Cd2HfTiO6 in R3, -1.5% uniaxial strain along [0001] by hybrid DFT (HSE06) → mean transverse normal strain 0.326 %
Au1 Cd1 K1 S2 in No. 13, +1% [100] uniaxial strain by hybrid DFT (HSE06) → mean transverse normal strain -0.322 %
Hf4ZnGaN2 in P-6m2, +2% uniaxial strain along [11-20] by DFT (r2SCAN) → mean transverse normal strain -0.509 %
CdB2O4 in I4/m, -2.4% uniaxial strain along [001] by hybrid DFT (HSE06) → mean transverse normal strain -0.058 %
Ag1 Ir2 Rh3 in No. 156, +0.75% [0001] uniaxial strain by DFT (r2SCAN) → mean transverse normal strain -0.205 %
Co1 Ga3 Ge2 Sc3 in No. 189, +0.75% [1-100] uniaxial strain by DFT (r2SCAN) → mean transverse normal strain -0.165 %
Cd1 Mg1 S1 Se1 in No. 160, -1.5% [0001] uniaxial strain by hybrid DFT (HSE06) → mean transverse normal strain 0.436 %
Cu4 La4 O4 S1 Se3 in No. 99, -0.8% [110] uniaxial strain by DFT (r2SCAN) → mean transverse normal strain 0.244 %